Calculated properties

In4PAs2Sb (space group Aem2) by DFT (r2SCAN) (remark: doubtful: it includes the strain energy of another functional's geometry) → energy relative to the Pmm2 ordering 4.196 meV atom⁻¹
HfZrCN (space group P1) by DFT (r2SCAN) (remark: doubtful: it includes the strain energy of another functional's geometry) → energy relative to the Pmm2 ordering -0.514 meV atom⁻¹
ordered PbS0.25Se0.75 (space group I4/mmm) by DFT-PBE (remark: doubtful: it includes the strain energy of another functional's geometry) → energy relative to the Pmm2 ordering 0.313 meV atom⁻¹
InGaAl2N4 (space group Aem2) by DFT-PBEsol → energy relative to the Pmm2 ordering 0.475 meV atom⁻¹
TaNbN2 (space group Imm2) by DFT (LDA) (remark: doubtful: it includes the strain energy of another functional's geometry) → energy relative to the Pmm2 ordering 3.726 meV atom⁻¹
ordered Sn0.75Ge0.25O2 (space group Pmmm) by SevenNet-l3i5 (machine-learned potential) → energy relative to the Pmm2 ordering 12.50 meV atom⁻¹
BaSrTi2O6 (space group Fm-3m) by rigid-ion Morse (force field) (remark: doubtful) → energy relative to the Pmm2 ordering 5.664 meV atom⁻¹
ordered W0.75Mo0.25Se2 (space group P6_3/mmc) by DFT-PBEsol (remark: doubtful: it includes the strain energy of another functional's geometry) → energy relative to the Pmm2 ordering -0.398 meV atom⁻¹